Hf2Ti3N4 [P-3m1], (10-13) surface, ending in Ti over HfN2, Ti and HfN2 by DFT-r2SCAN => vertical relaxation of surface titanium (negative towards the centre of the slab) -0.18 Å
InOF-1 (C16H8In2O10), (100) face, outermost layer H (out of In2H), subsurface a half-occupied layer of H2O4, 2 O, 2 In (out of In2H) and 2 C by r2SCAN+rVV10 => vertical relaxation of surface hydrogen (negative towards the centre of the slab) -0.23 Å
tetragonal AuAg2SiS4 [I-42m, tetragonal], (001) face, outermost layer a half-occupied layer of Ag, subsurface 2 S by DFT-r2SCAN => vertical relaxation of surface silver (negative towards the centre of the slab) -1.12 Å
tetragonal WSi2 [I4/mmm, tetragonal], (101) face, outermost layer Si, subsurface W by DFT-r2SCAN => vertical relaxation of surface silicon (negative towards the centre of the slab) -0.12 Å
1T-VS2 [P-3m1], (10-12) surface, ending in S over V by r2SCAN+rVV10 => vertical relaxation of surface sulfur (negative towards the centre of the slab) -0.22 Å
tetragonal Al2BaSi2 [I4/mmm, tetragonal], (001) face, outermost layer a half-occupied layer of Ba, subsurface Si by DFT-r2SCAN => vertical relaxation of surface barium (negative towards the centre of the slab) -0.47 Å
Zr3TiN4 [R-3m], (01-18) surface, ending in Zr3TiN4 over Zr3TiN4 by DFT-r2SCAN => vertical relaxation of surface zirconium (negative towards the centre of the slab) -0.08 Å, vertical relaxation of surface titanium (negative towards the centre of the slab) -0.25 Å
triclinic PtAgF6 [P-1, triclinic], (01-1) face, outermost layer F, subsurface F and 2 F by DFT-r2SCAN => vertical relaxation of surface fluorine (negative towards the centre of the slab) -0.05 Å
orthorhombic Pt3Ge2 [Pnma, orthorhombic], (010) face, outermost layer Ge, subsurface 2 Pt by DFT-r2SCAN => vertical relaxation of surface germanium (negative towards the centre of the slab) -0.17 Å
trigonal In2AuNi [P-3m1, trigonal], (10-10) face, outermost layer In, subsurface NiAu by DFT-r2SCAN => vertical relaxation of surface indium (negative towards the centre of the slab) -0.22 Å
normal spinel TiMg2O4, (100) face, outermost layer a half-occupied layer of Mg2O4, subsurface Ti by DFT-r2SCAN => vertical relaxation of surface magnesium (negative towards the centre of the slab) -0.47 Å, vertical relaxation of surface oxygen (negative towards the centre of the slab) 0.19 Å
orthorhombic RbBF4 [Pnma, orthorhombic], (100) face, outermost layer Rb, subsurface F by DFT-r2SCAN => vertical relaxation of surface rubidium (negative towards the centre of the slab) -0.25 Å
B19 TiPd [Pmma], (100) surface, ending in TiPd over TiPd by DFT-r2SCAN => vertical relaxation of surface titanium (negative towards the centre of the slab) -0.13 Å, vertical relaxation of surface palladium (negative towards the centre of the slab) 0.01 Å
orthorhombic NaBC4O8 [Cmcm, orthorhombic], (101) face, outermost layer 2 O, subsurface 2 O and 2 C by DFT-r2SCAN => vertical relaxation of surface oxygen (negative towards the centre of the slab) 0.03 Å
hexagonal Y5Si3C [P6_3/mcm, hexagonal], (0001) face, outermost layer a half-occupied layer of Y2C, subsurface Y3Si3 by DFT-r2SCAN => vertical relaxation of surface yttrium (negative towards the centre of the slab) 0.01 Å, vertical relaxation of surface carbon (negative towards the centre of the slab) -2.52 Å
monoclinic Bi2Mn2Ca [P2_1/m, monoclinic], (100) face, outermost layer Ca, subsurface 2 Bi by DFT-r2SCAN => vertical relaxation of surface calcium (negative towards the centre of the slab) -0.46 Å
orthorhombic Sn2Sr5P6 [Pbam, orthorhombic], (110) face, outermost layer Sr, subsurface P, Sr and SnP2 by r2SCAN+rVV10 => vertical relaxation of surface strontium (negative towards the centre of the slab) -0.29 Å
monoclinic Bi5Sc6Te [C2/m, monoclinic], (10-1) face, outermost layer Bi5Sc6Te, subsurface Bi5Sc6Te by r2SCAN+rVV10 => vertical relaxation of surface scandium (negative towards the centre of the slab) -0.20 Å, vertical relaxation of surface bismuth (negative towards the centre of the slab) 0.21 Å, vertical relaxation of surface tellurium (negative towards the centre of the slab) 0.10 Å
epsilon-InAu3, (001) face, outermost layer 2 Au, subsurface AuIn by DFT-r2SCAN => vertical relaxation of surface gold (negative towards the centre of the slab) -0.16 Å
Bi3Mn2Sb3O14 [R-3m], (11-20) surface, ending in half a plane of Bi2Sb2 over 2 O by r2SCAN+U => vertical relaxation of surface bismuth (negative towards the centre of the slab) -0.12 Å, vertical relaxation of surface antimony (negative towards the centre of the slab) -0.12 Å
BaCa2Se3 [P-3m1], (10-10) surface, ending in half a plane of BaSe over CaSe by r2SCAN+rVV10 => vertical relaxation of surface selenium (negative towards the centre of the slab) -0.13 Å, vertical relaxation of surface barium (negative towards the centre of the slab) 0.21 Å
orthorhombic Y2P4O13 [C222_1, orthorhombic], (110) face, outermost layer O (out of YPO2), subsurface O, YPO (out of YPO2) and O by DFT-r2SCAN => vertical relaxation of surface oxygen (negative towards the centre of the slab) -0.11 Å
cubic Ir3Ge7 [Im-3m, cubic], (100) face, outermost layer a half-occupied layer of Ge, subsurface IrGe4 by DFT-r2SCAN => vertical relaxation of surface germanium (negative towards the centre of the slab) 0.24 Å
α-PbO, (103) face, outermost layer Pb, subsurface O by r2SCAN+rVV10 => vertical relaxation of surface lead (negative towards the centre of the slab) 0.00 Å
tetragonal YbSe2 [P4/nmm, tetragonal], (100) face, outermost layer YbSe2, subsurface YbSe2 by DFT-r2SCAN => vertical relaxation of surface ytterbium (negative towards the centre of the slab) -0.30 Å
tetragonal NiBi2O6 [P4_2/mnm, tetragonal], (110) face, outermost layer O, subsurface 2 O by DFT-r2SCAN => vertical relaxation of surface oxygen (negative towards the centre of the slab) 0.05 Å
trigonal RhMgTeO6 [P-31c, trigonal], (10-10) face, outermost layer TeO2 (out of RhTeO4), subsurface RhO2 (out of RhTeO4) and Mg2O4 by DFT-r2SCAN => vertical relaxation of surface oxygen (negative towards the centre of the slab) -0.27 Å, vertical relaxation of surface tellurium (negative towards the centre of the slab) -0.06 Å
double perovskite OsInCa2O6, (010) face, outermost layer O, subsurface O by DFT-r2SCAN => vertical relaxation of surface oxygen (negative towards the centre of the slab) -0.24 Å
monoclinic Cr2GaNaO8 [C2/m, monoclinic], (001) face, outermost layer a half-occupied layer of Na, subsurface O by DFT-r2SCAN => vertical relaxation of surface sodium (negative towards the centre of the slab) -0.21 Å
monoclinic PdNb2Se6 [C2/m, monoclinic], (20-1) face, outermost layer Se, subsurface 2 Se by r2SCAN+rVV10 => vertical relaxation of surface selenium (negative towards the centre of the slab) 0.01 Å
orthorhombic NiLa3 [Pnma, orthorhombic], (100) face, outermost layer 2 La, subsurface Ni by DFT-r2SCAN => vertical relaxation of surface lanthanum (negative towards the centre of the slab) -0.21 Å
rhombohedral CuIrNi2Sc4 [R-3m, rhombohedral], (0001) face, outermost layer a half-occupied layer of Cu, subsurface Sc by DFT-r2SCAN => vertical relaxation of surface copper (negative towards the centre of the slab) -0.34 Å